Computed values

hexagonal La2O3 (P-3m1), Ni on La's site, charge 0, spin 3/2, about C3v symmetry, nucleus: La with 7 O at 2.36 to 2.77 Å, 3.93 Å from the atom with the most spin, mean of 6 alike | PBEsol on HSE06 geometries (remark: hardly checked against measurements for such a metal; the isotropic part lacks core polarization) | isotropic ¹³⁹La hyperfine coupling a: 8.25 MHz | axial ¹³⁹La hyperfine coupling b (A∥ = a + 2b): 1.89 MHz